Calculated properties

We ran r2SCAN+U on Mn2OF2 (#33) and found that its V/N is 12.4 Å^3/atom.